{"compound": "Sn solute at the fcc Rh Σ7 (321)[-111] STGB", "system": "substituted for Rh, areal solute concentration 3.7 atoms/nm²", "method": "DFT (r2SCAN)", "d_min(Sn-Rh) [Å]": 2.55, "Bader partial charge on the Sn solute [e]": 0.86, "GB expansion along the plane normal, referenced to the clean GB [Å]": 0.20}